Q: What does r2SCAN+rVV10 give for Ta2TeS3 (Imm2)?
A: The CIE L* is 59, the CIE 1976 a* coordinate is -7, the b* is -3 and the colour coordinate C* (CIELAB) is 8.

Task: estimate the r2SCAN result for Heusler Ru₂NbAl.
Answer: CIE L* 79, CIE 1976 a* coordinate -1, b* -3 and colour coordinate C* (CIELAB) 3

Q: What does r2SCAN give for ScMnAl5 (P4/mmm)?
A: The CIE L* is 78, the CIE 1976 a* coordinate is 2, the b* is -2 and the colour coordinate C* (CIELAB) is 3.

Task: estimate the r2SCAN result for orthorhombic TmPdAs (Pnma).
Answer: CIE L* 74, CIE 1976 a* coordinate -1, b* 3 and colour coordinate C* (CIELAB) 3

Q: What does r2SCAN give for tetragonal Ti₅Ir₃ (P4/mmm)?
A: The CIE L* is 80, the CIE 1976 a* coordinate is -2, the b* is 4 and the colour coordinate C* (CIELAB) is 4.

Task: estimate the r2SCAN result for HfBe5 (P6/mmm).
Answer: CIE L* 76, CIE 1976 a* coordinate 1, b* 4 and colour coordinate C* (CIELAB) 4

Q: What does r2SCAN give for monoclinic V₂Ni₃Pt₄ (C2/m)?
A: The CIE L* is 89, the CIE 1976 a* coordinate is -1, the b* is 2 and the colour coordinate C* (CIELAB) is 2.

Q: What does r2SCAN give for tetragonal SrNi₆As₂ (P4/mmm)?
A: The CIE L* is 80, the CIE 1976 a* coordinate is 1, the b* is 10 and the colour coordinate C* (CIELAB) is 10.

Q: What does r2SCAN+rVV10 give for monoclinic La₆SbAs₂S₃ (C2/m)?
A: The CIE L* is 58, the CIE 1976 a* coordinate is -4, the b* is -4 and the colour coordinate C* (CIELAB) is 6.

Q: What does r2SCAN give for ZrPdAl2 (Pnma)?
A: The CIE L* is 80, the CIE 1976 a* coordinate is 1, the b* is 3 and the colour coordinate C* (CIELAB) is 3.

Q: What does r2SCAN give for hexagonal CaNi₂Al₃ (P6/mmm)?
A: The CIE L* is 76, the CIE 1976 a* coordinate is 5, the b* is 4 and the colour coordinate C* (CIELAB) is 6.

Task: estimate the r2SCAN result for orthorhombic Y₆Ru₂In (Immm).
Answer: CIE L* 79, CIE 1976 a* coordinate -2, b* 1 and colour coordinate C* (CIELAB) 2

Q: What does r2SCAN give for La3Rh7Ge2 (R-3m)?
A: The CIE L* is 81, the CIE 1976 a* coordinate is 1, the b* is 5 and the colour coordinate C* (CIELAB) is 5.

Q: What does r2SCAN give for hexagonal V₄InGaC₂ (P6̄m2)?
A: The CIE L* is 77, the CIE 1976 a* coordinate is 2, the b* is 0.00 and the colour coordinate C* (CIELAB) is 2.

Task: estimate the r2SCAN result for orthorhombic TiTaMo₄ (Cmmm).
Answer: CIE L* 80, CIE 1976 a* coordinate 1, b* -2 and colour coordinate C* (CIELAB) 2

Q: What does r2SCAN give for orthorhombic La₃Ga₁₁ (Immm)?
A: The CIE L* is 84, the CIE 1976 a* coordinate is 1, the b* is 1 and the colour coordinate C* (CIELAB) is 2.

Q: What does r2SCAN give for tetragonal Zr₄AlGe (P4/mcc)?
A: The CIE L* is 77, the CIE 1976 a* coordinate is -2, the b* is 3 and the colour coordinate C* (CIELAB) is 4.

Task: estimate the r2SCAN result for tetragonal CaInSn₂ (P4/mmm).
Answer: CIE L* 90, CIE 1976 a* coordinate 1, b* 1 and colour coordinate C* (CIELAB) 1

Q: What does r2SCAN give for hexagonal Ti₂RhAl₃ (P6₃/mmc)?
A: The CIE L* is 79, the CIE 1976 a* coordinate is 0.00, the b* is 10 and the colour coordinate C* (CIELAB) is 10.

Task: estimate the r2SCAN result for orthorhombic Sc₃Ag₄Sn₄ (Immm).
Answer: CIE L* 78, CIE 1976 a* coordinate -1, b* 1 and colour coordinate C* (CIELAB) 1

Task: estimate the r2SCAN result for Y2FeIn (P4/mmm).
Answer: CIE L* 75, CIE 1976 a* coordinate -2, b* -3 and colour coordinate C* (CIELAB) 3

Task: estimate the r2SCAN result for orthorhombic Pd₄AuGa (Cmmm).
Answer: CIE L* 81, CIE 1976 a* coordinate 2, b* 6 and colour coordinate C* (CIELAB) 6

Task: estimate the r2SCAN result for α-Na₂MgPb.
Answer: CIE L* 79, CIE 1976 a* coordinate -5, b* 8 and colour coordinate C* (CIELAB) 10

Q: What does r2SCAN give for tetragonal Nb₂Co₂Au (P4/mbm)?
A: The CIE L* is 79, the CIE 1976 a* coordinate is 0.00, the b* is -2 and the colour coordinate C* (CIELAB) is 2.

Task: estimate the r2SCAN result for orthorhombic Li₄Yb(BO₃)₂ (Pnnm).
Answer: CIE L* 35, CIE 1976 a* coordinate 0.00, b* 6 and colour coordinate C* (CIELAB) 6

Task: estimate the r2SCAN result for monoclinic La₆CoIrSn₂ (C2/m).
Answer: CIE L* 76, CIE 1976 a* coordinate 0.00, b* -2 and colour coordinate C* (CIELAB) 2

Task: estimate the r2SCAN result for HfMnSb2 (P-3m1).
Answer: CIE L* 72, CIE 1976 a* coordinate 1, b* -2 and colour coordinate C* (CIELAB) 3

Q: What does r2SCAN give for LaZrSn (I4/mmm)?
A: The CIE L* is 72, the CIE 1976 a* coordinate is 3, the b* is 2 and the colour coordinate C* (CIELAB) is 4.

Q: What does r2SCAN give for tetragonal LaPtIn₅ (P4/mmm)?
A: The CIE L* is 84, the CIE 1976 a* coordinate is 1, the b* is 4 and the colour coordinate C* (CIELAB) is 4.

Q: What does r2SCAN+U give for FeRu3O6 (Cmmm)?
A: The CIE L* is 61, the CIE 1976 a* coordinate is 13, the b* is 5 and the colour coordinate C* (CIELAB) is 14.

Task: estimate the r2SCAN+rVV10 result for Y4Sb2AsSe (P2/m).
Answer: CIE L* 65, CIE 1976 a* coordinate 0.00, b* 0.00 and colour coordinate C* (CIELAB) 0.00

Task: estimate the r2SCAN result for trigonal Ni₂RuRh₂ (P3̄m1).
Answer: CIE L* 91, CIE 1976 a* coordinate 1, b* 2 and colour coordinate C* (CIELAB) 2